| Crystal | Symmetry | System | lab value | Method | Remark | Average electron effective mass [m0] |
|---|---|---|---|---|---|---|
| trigonal Zn5MgSe2Te4 | P3m1 | +2.4% biaxial strain in the (0001) plane, other dimensions held | - | GLLB-SC | - | 0.13 |
| rhombohedral GaSiP | R3m | - | - | HSEsol | - | 0.32 |
| tetragonal CaSb2O4 | I4/mmm | - | - | SCAN | - | 0.32 |
| triclinic V2CuO6 | P-1 | -2% uniaxial strain along [001] | - | HISS | - | 2.35 |
| rhombohedral BiNaCl6 | R-3m | - | - | PBEsol | - | 0.41 |
| rhombohedral SnLiNaTeO6 | R3 | - | - | r2SCAN | - | 0.44 |
| NaAuH2S2 | Pm | on the lattice of NaAgH2S2 | - | PBEsol | - | 0.22 |
| cotunnite HfO2 | - | -3% biaxial strain in the (001) plane | - | PBEsol | - | 0.78 |
| C6H22Br4N2Sn | P-1 | - | - | rVV10 | - | 0.97 |
| monoclinic Pd2Ba2TeSeO12 | C2 | - | - | LDA | - | 1.56 |
| monoclinic ZrBaO3 | P21/m | on the lattice of BaTiO3 | - | GLLB-SC | - | 0.64 |
| orthorhombic LiCN | Pnma | +2.4% shear strain between [001] and [010] | - | HSE06 | - | 1.33 |
| monoclinic Zn2CdHgTeSe3 | Pm | - | - | r2SCAN | doubtful: the gap is so narrow that the bands may be inverted | 0.05 |
| triclinic C4H10N4O2 | P-1 | at 1 GPa | - | r²SCAN+D3(BJ) | doubtful: the cells may differ in a second way, such as a distortion that only some of them made, so their differences needn't come from the stated change | 2.28 |
| Ga3VO7 | R3m | - | - | r2SCAN | doubtful | 5.16 |
| rhombohedral ScHI2 | R3m | - | - | r²SCAN+D3(BJ) | - | 1.07 |
| monoclinic MgCd4STe4 | Cm | - | - | r2SCAN | - | 0.13 |
| trigonal AlIn5P4As2 | P3m1 | - | - | HSE06 | - | 0.08 |
| Mg8S5Se2Te | P3m1 | - | - | rMS-RPBEl | - | 0.27 |
| trigonal GaIn2Se2S | P3m1 | at 1.5 GPa | - | rev-vdW-DF2 | - | 0.07 |
| rhombohedral Be2SrNa2F8 | R-3m | +2.4% shear strain between [11-20] and [1-100] | - | PBEsol | - | 0.55 |
| monoclinic C18H14N2S4 | P21/c | +1% biaxial strain in the (100) plane, other dimensions held | - | r²SCAN+D4 | doubtful | 3.55 |
| monoclinic SiO2 | P21 | +1.5% shear strain between [100] and [010] | SiO2 (amorphous): electron mass 0.5 m_e (film, tunnelling effective mass, thermally grown thin oxide, Fowler-Nordheim tunnelling) | HSE06 | - | 0.57 |
| monoclinic AlGaInSb3 | Cm | - | - | r2SCAN | - | 0.05 |
| NaAl2S3I | Cm | - | - | r2SCAN | doubtful | 0.42 |
| monoclinic Re2Nb2S7Te | Pm | - | - | r²SCAN+D3(BJ) | doubtful: two programs disagree under rVV10 | 1.28 |
| hexagonal La2O3 | - | - | - | WC | doubtful | 1.37 |
| rhombohedral GaAgS2 | R-3m | +2.25% shear strain between [11-20] and [1-100] | - | PBEsol+D3 | - | 0.31 |
| monoclinic La6SbPO6 | Cm | - | - | r2SCAN | - | 0.77 |
| trigonal Sn3Br2I4 | P-3m1 | - | - | vdW-DF-cx | - | 0.39 |
| Ba2BiAsO6 | Fm-3m | - | - | HSE06 | - | 0.31 |
| monoclinic GaAlSc2N4 | Pm | at 5 GPa | - | PBEsol | - | 0.63 |